First-principles data

Crystal  Case  Theory  Remark  Result
amorphous In-Ga-Zn-O (In:Ga:Zn = 1:2:1)  O atom (bonded to 1 In and 2 Ga; 3.32 Å from the defect) at interstitial H (charge -1; as a hydroxyl; nearest metals In at 2.6 Å, In at 2.6 Å, Ga at 2.7 Å, Ga at 2.8 Å and Ga at 3.0 Å)  LAK on r2SCAN geometries  such values missed their lab check; a learned potential made the glass; metals trap two of the electrons, and in HSE06 such forms are almost never as stable as charge +1; includes a lasting rearrangement of the glass  ¹⁷O C_Q 4.69 MHz
subsurface interstitial F under the Al-terminated θ-CuAl2(001) surface  1.4 F atoms/nm², most stable site up to 2.15 Å deep  BEEF-vdW on rescaled rev-vdW-DF2 geometries  the same calculation in rev-vdW-DF2 missed its lab check on pure metals; reference state: not fully relaxed  ΔE relative to on-surface F 1.64 eV